DFT results

crystal & symmetry & method & result \\
\hline
C14 VBe$_{2}$ & P6$_{3}$/mmc & DFT-r2SCAN & energy of formation -0.25 eV/atom \\
La$_{2}$OCl$_{3}$ & C2/m & r²SCAN+rVV10 & mean Bader basin volume (La) 21.4 Å³; mean Bader basin volume (O) 14.4 Å³; mean Bader basin volume (Cl) 30.7 Å³ \\
Sr$_{2}$LaYS$_{4}$ & P2/m & r²SCAN+rVV10 & volume 24.8 Å³/atom \\
KPdAlF$_{6}$ & P312 & DFT-r2SCAN & distance to the next valence band of its spin 0.04 eV \\
LiCuAu$_{2}$ & P4/mmm & DFT-r2SCAN & electrons per atom (filled shells, Cu 3d) 9.8; band centre from the Fermi level (filled shells, Cu 3d) -2.62 eV; electrons per atom (filled shells, Au 5d) 9.8; band centre from the Fermi level (filled shells, Au 5d) -4.77 eV \\
La4Ag3Sn & I4/mmm & DFT-r2SCAN & net spin moment (with spin-orbit coupling) 0.84 μB per formula unit \\
Y$_{2}$MgRh$_{3}$ & P$\bar{3}$m1 & DFT-r2SCAN & plasma frequency 4.36 eV; rms Fermi velocity 6.76 ×10⁵ m/s; resistivity times mean free path 18.0 ×10⁻¹⁶ Ω m²; lowest plasma frequency 4.10 eV; highest plasma frequency 4.48 eV; resistivity times mean free path along best axis 17.1 ×10⁻¹⁶ Ω m² \\
Li$_{2}$PbUSe$_{4}$ & P2/m & DFT-r2SCAN & volume 24.9 Å³/atom \\
C20H32CoN10O8 & P-1 & r²SCAN+rVV10 & magnetisation 0.055 T \\
Y$_{3}$Se$_{2}$S$_{2}$ & C2/m & r²SCAN+rVV10 & shear modulus 36.5 GPa; Young's modulus 90.0 GPa; Poisson ratio 0.23; density 4.50 g/cm³; hydrostatic bulk modulus 55.2 GPa; universal anisotropy index 0.83 \\
FrCr$_{5}$S$_{8}$ & C2/m & DFT-HSE06 & calculated band gap 2.08 eV \\
BaPuTi2O6 & P4/mmm & r²SCAN+U & states at the Fermi level per eV per atom of its element (Ba 5d) 0.035; states at the Fermi level per eV per atom of its element (Pu 6d) 0.043; states at the Fermi level per eV per atom of its element (Pu 5f) 1.47; states at the Fermi level per eV per atom of its element (Ti 3d) 0.81; states at the Fermi level per eV per atom of its element (O 2p) 0.026 \\
Ba$_{2}$Pt$_{4}$AgIn$_{3}$ & P$\bar{4}$m2 & DFT-r2SCAN & width of hyperbolic range 0.00 eV; mean interband ε2 from 800 to 2500 nm 32 \\
NiRh$_{6}$Pt & P4/mmm & DFT-r2SCAN & site moments (Ni) 1.08 μB; site moments (Pt) 0.30 μB \\
CrSbSe$_{3}$ (chromium antimony triselenide) & P2$_{1}$/m & r²SCAN+rVV10 & other spins edge below the valence band top 0.10 eV; other spins edge above the conduction band bottom 0.71 eV \\
AgCoSe$_{2}$ & P2$_{1}$/m & DFT-r2SCAN & states at the Fermi level per eV per atom of its element (Ag 4d) 0.004; states at the Fermi level per eV per atom of its element (Co 3d) 0.034; states at the Fermi level per eV per atom of its element (Se 4p) 0.047 \\
Zn(H$_{2}$PO$_{2}$)$_{2}$ (zinc phosphinate) & Pmma & DFT-HSE06 & calculated least direct gap 5.95 eV; calculated band gap with spin-orbit coupling 5.76 eV \\
C16H21NO2 & P21 & r²SCAN+rVV10 & volume 8.4 Å³/atom \\
K$_{3}$NbO(HF$_{2}$)F$_{5}$ & C2/c & DFT-r2SCAN & energy above hull 16 meV/atom; cohesive energy 4.56 eV/atom; density 2.88 g/cm³ \\
La$_{2}$Cu$_{15}$Al$_{2}$ & R$\bar{3}$m & DFT-r2SCAN & colour CIELAB (L*) 83; colour CIELAB (a*) 2; colour CIELAB (b*) 6; colour CIELAB (C*) 6 \\
BaPdGe3 & I4mm & DFT-r2SCAN & resistivity times mean free path along worst axis 22.3 ×10⁻¹⁶ Ω m² \\
Na$_{2}$CaNpBr$_{8}$ & P2/m & r²SCAN+U & energy above hull 28 meV/atom; density 3.98 g/cm³ \\
CaAlSn & P6$_{3}$/mmc & DFT-r2SCAN & elastic constant (C11) 109 GPa; elastic constant (C12) 38.5 GPa; elastic constant (C13) 22.7 GPa; elastic constant (C33) 59.9 GPa; elastic constant (C44) 35.2 GPa \\
PdPtAgAu & R3m & DFT-r2SCAN & field gradient Vzz (Pd) -2.96 ×10²¹ V/m²; field gradient's asymmetry (Pd) 0.00; quadrupole coupling size (Pd) 47.2 MHz; highest NQR line (Pd) 14.2 MHz; field gradient Vzz (Ag) -3.63 ×10²¹ V/m²; field gradient's asymmetry (Ag) 0.00 \\
Mg$_{6}$Rh$_{5}$Pt & Immm & DFT-r2SCAN & nearest neighbours (Mg–Rh) 2.67 Å; nearest neighbours (Mg–Pt) 2.70 Å \\
Cs$_{2}$BaPb$_{2}$Se$_{4}$ & C2/m & r²SCAN+SOC & valence spin splitting 0.00 meV; valence spin splitting coefficient α 0.00 eV Å; conduction spin splitting 0.00 meV; conduction spin splitting coefficient α 0.00 eV Å \\
Ba$_{2}$MgSn$_{7}$ & P$\bar{4}$m2 & DFT-r2SCAN & plasma frequency 3.59 eV; rms Fermi velocity 6.49 ×10⁵ m/s; resistivity times mean free path 26.7 ×10⁻¹⁶ Ω m²; lowest plasma frequency 2.23 eV; highest plasma frequency 4.10 eV; resistivity times mean free path along best axis 21.7 ×10⁻¹⁶ Ω m² \\
YRh$_{2}$Si$_{4}$ & Pnma & DFT-r2SCAN & volume 15.5 Å³/atom \\
T′-samarium copper oxide & I4/mmm & DFT-r2SCAN & net moment without 4f moments 0.00 μB per formula unit \\
Lu$_{3}$Mg$_{2}$MnS$_{8}$ & R$\bar{3}$m & DFT-r2SCAN & energy of formation -1.85 eV/atom \\
Ba$_{3}$GeS$_{5}$ & Pnma & r²SCAN+rVV10 & electron density of states mass 1.6 m_e; effective density of conduction states at 300 K 4.9e+19 per cm³; distance to the next conduction band 0.00 eV; hole mass 2.4 m_e; hole density of states mass 3.2 m_e; effective density of valence states at 300 K 1.4e+20 per cm³ \\
Mg$_{14}$NiCoO$_{16}$ & P4/mmm & r²SCAN+U & energy of formation -2.82 eV/atom \\